When Ba₂OsO₃N [Cmcm] is calculated with r2SCAN, at 300 K with vibrations, the volume at 300 K with vibrations by r2SCAN is 15.43 Å³ per atom.
We ran r2SCAN, at 300 K with vibrations on HfTi₄As₃ [Pnma] and found that its volume at 300 K with vibrations by r2SCAN is 16.70 Å³ per atom.